We ran r²SCAN on FrCs3H4O4 in P1 (P1 order with 45% unlike pairs) and found that its atomic volume is 18.9 Å^3/atom.

We ran WC on Si3Sn in Fm-3m and found that its DOS near EF (about ±0.2 eV) is 0.541 states/eV per atom and its ⟨vF⟩ is 12.74 10⁵ m/s.